TaCa2Na3O6 [Fddd]; HSEsol; computed smallest direct gap 5.934 eV
Na3Ba3AsSb2, (10-10) film, about 7 Å thick (on the ordered crystal's own axes); mBEEF; computed smallest direct gap 0.633 eV